DFT-PBEsol run on Ag6Si2O7 (silver disilicate) (space group P2/c), +3% [010] uniaxial strain finished: median ħω of optical transitions = 4.585 eV, elastic strain energy = 2.122 meV atom⁻¹, axial stress under uniaxial loading (tensile positive) = 1.904 GPa
DFT (LDA) run on Zn4Pt3 (space group R-3m) (remark: doubtful: it includes the strain energy of another functional's geometry) finished: ΔEf = -0.37 eV atom⁻¹
DFT-PBEsol run on BiInNa2Br6 (space group R3) (remark: doubtful) finished: electron effective mass = 0.79 m₀
DFT-HSE06 run on Cd3MgSSe3 (space group P3m1), (0001) plane strained biaxially by -3% finished: calculated band gap = 1.91 eV
DFT-HSE06 run on Co6InSb (space group P4/mmm) (remark: doubtful: it includes the strain energy of another functional's geometry) finished: ΔEf = -0.11 eV atom⁻¹
DFT-PBEsol run on Rh4PdSi2 (space group R-3m) (remark: without LO-TO splitting) finished: ω_max(Γ) = 325 1/cm
mBEEF run on Lu2MgO4 (space group Cmce) finished: electron effective mass = 0.38 m₀
DFT-PBEsol run on Ti4Se3Te5, sheet (remark: doubtful) finished: vacuum work function = 4.96 eV
DFT-r2SCAN run on Lu2SSe2 (space group Immm), +1% [001] uniaxial strain finished: largest Lu–ligand distance in the first coordination shell = 2.794 Å, strain averaged over the two transverse directions = -0.146 %
PBEsol+SOC run on Cu3Pd2Ni2Fe (space group P4mm) finished: magnetization M = 0.51 μB/atom
DFT-HSE06 run on stannite Cu2ZnGeSe4 (space group I-42m), +2.25% biaxial strain in the (110) plane, other dimensions held finished: calculated band gap = 0.72 eV [experimental value: unstrained Cu2ZnGeSe4 (phase not stated): band gap = 1.63 eV (direct)]
DFT-r2SCAN run on Cu7Pb (space group Fm-3m) finished: ν_VRH = 0.371, vL (polycrystal) = 4.167 km/s, S-wave velocity of the polycrystalline material = 1.888 km/s, Debye temperature ΘD from the average sound velocity = 267.5 K